Calculated properties

1. Ti4Cr2Al3C3 [C2/c, monoclinic]: r2SCAN meta-GGA states at the Fermi level per eV per atom of its element (Ti 3d) 0.58, states at the Fermi level per eV per atom of its element (Cr 3d) 0.80, states at the Fermi level per eV per atom of its element (Al 3p) 0.12, states at the Fermi level per eV per atom of its element (C 2p) 0.062
2. YCoRuSi2 [I-4m2, tetragonal]: r2SCAN meta-GGA states at the Fermi level 0.37 per eV per atom